According to r2SCAN on HSE06 geometries, a pair made of oxygen-site nitrogen and indium-site aluminum in bixbyite indium oxide [Ia-3, cubic] (charge 0, spin 1/2, on the In site with 6 O at a mean 2.18 Å, about C1 symmetry, nucleus: O with 4 In at 2.16 to 2.21 Å, 2.86 Å from the atom with the most spin) (remark: in a test radical the isotropic part was over 25% off the all-electron value) has an isotropic part of the ¹⁷O hyperfine tensor of -11.1 MHz and a ¹⁷O dipolar hyperfine coupling T (A∥ = a<sub>iso</sub> + 2T) of -6.87 MHz. At the HSE06-D3(BJ)//r2SCAN+rVV10 level, the reaction I* + H* → HI(g) (recombinative desorption) at an adatom and the nearest rest atom (Ge-I and Ge-H) on otherwise clean Si(111)2×2 with adatoms (1.54 nm² cell) (remark: r2SCAN+rVV10 missed its lab check on barriers; no saddle was found) shows a ΔE‡ of 2.08 eV. At the HSE06 level, the Cl-decorated V_N near the interface between Si<sub>3</sub>N<sub>4</sub> and the polar Al<sub>0.25</sub>Ga<sub>0.75</sub>N surfaces (1.2 Å into the amorphous Si3N4 from interface 1, the metal face, (0001), of Al0.25Ga0.75N against Si3N4) (remark: one site in one model; shallow levels aren't counted; includes a wider rearrangement of the stack) shows an energetically favoured charge state with E<sub>F</sub> at the top of the Al<sub>0.25</sub>Ga<sub>0.75</sub>N valence band of 2 e and a most stable defect charge when the Fermi energy is at the bottom of the Al<sub>0.25</sub>Ga<sub>0.75</sub>N conduction band of 0.00 e. At the rev-vdW-DF2 level, adsorbed COH on Al-terminated Ni<sub>2</sub>Al<sub>3</sub>(10-11) shows a net Bader charge of the adsorbate of -2.26 e, a work function change upon adsorption at one adsorbate per 1.21 nm² of 0.03 eV and a wavenumber of the stiffest harmonic adsorbate mode of 3608 cm⁻¹. According to r2SCAN+rVV10 on rescaled rev-vdW-DF2 geometries, migration of the N atom deeper into Mo at its (100) surface (1.3 N atoms/nm², from its most stable site on the surface to that up to 2.15 Å deep) (remark: the same calculation in rev-vdW-DF2 missed its lab check; run without spin, though it may be magnetic) has an overall activation energy (no ZPE) of 4.15 eV. According to r2SCAN, an O atom (bonded to 2 Ga and 1 Zn; 3.70 Å from the defect) at an O vacancy holding one H (charge +1; as H on metal; the missing O was bonded to 2 Ga and 1 Zn; nearest metals Ga at 1.9 Å, Ga at 1.9 Å, Zn at 2.3 Å, Zn at 3.6 Å and Zn at 3.7 Å) in amorphous indium gallium zinc oxide with an atomic ratio of In:Ga:Zn = 1:4:1 (remark: not checked against measurements; a learned potential made the glass; without the cell's charged background, about 0.2 eV higher per unit of positive charge; with the core hole its sign may differ) has an O 1s binding energy shift in the initial-state approximation, relative to the O mean in the pristine film of -0.15 eV and a defect-induced initial-state shift in the O 1s binding energy of the same atom of 0.01 eV. According to HSE06 on r2SCAN geometries, a Ga atom (bonded to 4 O at 1.82 to 1.91 Å) in amorphous indium gallium zinc oxide with an atomic ratio of In:Ga:Zn = 2:3:1 (defect-free, quenched sample 5) (remark: such values missed their lab check; a learned potential made the glass; the sign means little, as η is near 1) has a ⁷¹Ga quadrupolar coupling constant C_Q of -22.0 MHz. At the optB88-vdW//rev-vdW-DF2 level, the reaction Cu(hfac)(cod)* → Cu(cyclo[CCH2CH2CHCHCH2CH2CH])(hfac)* + H* on Al-terminated θ-CuAl2(001) precovered with 21.9 Cu per nm² (1.83 nm² cell, cod: 1,5-cyclooctadiene, hfac: hexafluoroacetylacetonate) (remark: the same calculation in rev-vdW-DF2 missed its lab check on clean surfaces' barriers; the surface itself rearranges; counts from the reactant's rearranged layer; the layer is metastable) shows an E<sub>a</sub>,app (from the gas-phase reactant) of -1.34 eV. According to HSE06 on r2SCAN geometries, a Zn atom (neighbours O at 1.91, 1.96, 1.98 and 2.14 Å; nearest metal Ga at 3.17 Å; 2.46 Å from the defect) at interstitial H (charge +1; as a hydroxyl; nearest metals Ga at 2.4 Å, Zn at 2.5 Å, Zn at 2.6 Å, Ga at 2.8 Å and Ga at 3.1 Å) in amorphous Ga-Zn oxide (Ga:Zn = 2:1) (remark: such values missed their lab check; a learned potential made the glass) has a ⁶⁷Zn NQCC (C_Q) of -23.4 MHz and an asymmetry η<sub>Q</sub> of the quadrupole coupling tensor of 0.85. According to PBEsol, a single gold adatom at the B-type step edge, with its triangular microfacet, on aluminum (111) (remark: the same calculation in r2SCAN+rVV10 missed its lab check on barriers) has an E<sub>a</sub> for hopping on the upper terrace of 0.070 eV, an E<sub>a</sub> for hopping along the step foot of 0.590 eV, an E<sub>a</sub> for step descent by hopping (initial state at the upper step edge) of 0.314 eV, a step-edge (Ehrlich–Schwoebel) barrier for interlayer hopping, descent saddle minus terrace saddle of 0.213 eV, an E<sub>ex</sub> for descent of the step (from the upper edge) of 0.041 eV and an E<sub>ES</sub> (exchange), descent saddle relative to terrace saddle of -0.060 eV. According to r2SCAN on HSE06 geometries, a pair made of hafnium-site strontium and hafnium-site strontium in ferroelectric orthorhombic hafnium oxide (charge -1, spin 1/2, about C1 symmetry, nucleus: O with 1 O at 2.06 Å and 4 Hf at 2.14 to 2.29 Å, 2.06 Å from the atom with the most spin) (remark: the electron may be partly the host's own; in a test radical the isotropic part was over 25% off the all-electron value) has an isotropic part of the ¹⁷O hyperfine tensor of -96.4 MHz and a ¹⁷O dipolar hyperfine coupling T (A∥ = a<sub>iso</sub> + 2T) of -56.7 MHz. At the harmonic transition-state theory on r2SCAN+rVV10//rev-vdW-DF2 level, the reaction Ir(C2H4)2(Cp)* + O* → Ir(cyclo[CCHCHCHCH])(C2H4)2* + OH* on Ir(100) (remark: the same calculation in rev-vdW-DF2 missed its lab check on barriers; a lower minimum lies just before the saddle; DFT didn't follow the whole path) shows a log₁₀(k<sub>1</sub>/s⁻¹), forward step, per site with θ = 1 for each adsorbed reactant, T = 200 °C of 11.6, a log₁₀(k<sub>1</sub>/s⁻¹), forward step, per site with θ = 1 for each adsorbed reactant, T = 300 °C of 11.7 and a log₁₀(k<sub>1</sub>/s⁻¹), forward step, per site with θ = 1 for each adsorbed reactant, T = 400 °C of 11.8.